DFT results

At the DFT-PBEsol level, the band of the antisymmetric deformation of CH3 bonded to N (mixed with the antisymmetric deformation of CH3 bonded to Si; 4 modes per cell) at the reacting site after the step O-H* + SiMe2(NMe2)2 → O-SiMe2(NMe2)* + HNMe2 on hydroxyl-terminated α-Al2O3(0001) (15.3 μ-OH/nm²) (1.4 nm² cell) (remark: not checked against measurements; the product may have lower forms) shows an infrared band strength per cell for out-of-plane polarisation of 15 km/mol. At the DFT-PBEsol level, Al in place of Ru at the RuAl(110) / TiN(111) (N-terminated) coincidence interface (one antisite atom per 1.64 nm², matched at 13:21 surface cells, rotated by 11.3°, TiN strained by 1.7% and -1.2%) (remark: the same calculation in r2SCAN missed its lab check; an idealized interface, with no sites tried inside the TiN) shows an antisite-induced change in W_sep per atom, Rice–Wang thermodynamic model, antisite on the RuAl fracture surface (negative if embrittling) of 0.25 eV.